{"compound": "WRh3", "space_group": "P63/mmc", "system": "Fuchs–Sondheimer p = 0, no grain-boundary scattering, averaged over orientations", "method": "r2SCAN + SOC + a Boltzmann size-effect model", "remark": "not checked against measurements; its bulk resistivity comes from a calculation that missed its lab check", "resistivity of a 5 nm wide square wire at 295 K [micro-ohm cm]": 46.4, "resistivity of a 10 nm wide square wire at 295 K [micro-ohm cm]": 34.7, "resistivity of a 20 nm wide square wire at 295 K [micro-ohm cm]": 28.6, "resistivity of a 50 nm wide square wire at 295 K [micro-ohm cm]": 25.0}
{"compound": "amorphous HfO2 with 6.7 OH per 100 Å² of surface", "system": "reaction O-H* + HfCp(NMe2)3 → O-Hf(C5H5)(NMe2)2* + HNMe2 (HfCp(NMe2)3 = (cyclopentadienyl)tris(dimethylamido)hafnium) at a full inhibitor layer of methanesulfonic acid (bound by MeSO3H + OH* → CH3SO3* + H2O; 4.2 per nm²), less one molecule per cell,, lateral cell area: 1.19 nm²", "method": "optB88-vdW//r2SCAN+rVV10", "remark": "not checked against measurements; a spectator ligand has slipped on or left its metal; one patch of a glass that a learned potential made; the reference layer relaxed to a lower form", "adsorbed-product state energy with respect to the isolated reactants [eV]": 0.27}
{"compound": "polar orthorhombic (Pca21) ZrO2 with Ge on 6.25% of the cation sites, with the dopants filling adjacent cation planes in turn, normal to the polar phase's b axis", "system": "stress-free, Zr30Ge2O64 cell, uniform polarization reversal with oxygen crossing the cation planes, through Pbcm", "method": "r2SCAN meta-GGA", "remark": "not checked against measurements", "ΔE_sw (switching barrier) [meV per formula unit]": 197.1, "energy difference between the reversed and initial states at fixed dopant positions [meV per formula unit]": 18.7, "ferroelectric polarization P_s along c, half of the total reversal 2P_s [μC/cm²]": 77.5}
{"compound": "surface reaction CH2CH(CH2)O* + O* ⟶ CH2CH(CH)O* + OH* on the Ir(211) slab", "method": "optB88-vdW//rev-vdW-DF2", "remark": "the same calculation in rev-vdW-DF2 missed its lab check", "barrier height from the separately adsorbed reactants [eV]": 1.69}